Q: What does WC give for Al₂Zn₂Pd₃ [#166]?
A: The theoretical band gap is 0.0 eV.

Task: estimate the LAK result for the La₂MgO₄(110) surface [#64] (12.5 Å thick).
Answer: theoretical band gap 3.5 eV

Task: estimate the HSE06 hybrid DFT result for the Ti₂Sr₂As₂OF₂(100) surface [#139] (6.0 Å thick).
Answer: theoretical band gap 0.0 eV

Task: estimate the HSE06 hybrid DFT result for the ordered Sr₀.₂Ca₀.₈O(010) surface [#12] (5.1 Å thick).
Answer: theoretical band gap 2.5 eV

Task: estimate the DFT (PBEsol) result for Mg₂EuSi₂ [#69].
Answer: theoretical band gap 0.0 eV

Q: What does r²SCAN+SOC give for Cd6SSe4Te [C2]?
A: The theoretical band gap is 0.9 eV.

Task: estimate the rev-vdW-DF2 result for a sheet of Sn2S3Se [C2/m] (2 layers).
Answer: theoretical band gap 0.9 eV

Task: estimate the evGW0@r²SCAN result for Bi₂Cs₂O₅ [#1].
Answer: theoretical band gap 3.1 eV